{"compound": "InGaZnO4 in a low-density amorphous state at 5.24 g/cm³", "system": "Ga atom (bonded to 4 O; 2.53 Å from the defect) at an O vacancy holding one H (charge -1; as H on metal; the missing O was bonded to 2 Ga and 1 Zn; nearest metals Ga at 1.4 Å, Ga at 1.4 Å, Zn at 1.9 Å, Ga at 3.8 Å and In at 3.8 Å)", "method": "LAK on r2SCAN geometries", "remark": "such values missed their lab check; a learned potential made the glass; metals trap two of the electrons, and in HSE06 such forms are almost never as stable as charge +1", "quadrupole coupling C_Q of ⁷¹Ga [MHz]": -15.6}